monoclinic ordered BeGeAs1.5P0.5 (space group C2, No. 5), neutral missing phosphorus atom (VP), P-rich; r2SCAN; E_f (unrelaxed): 3.46 eV; change in total magnetic moment: 1 μ_B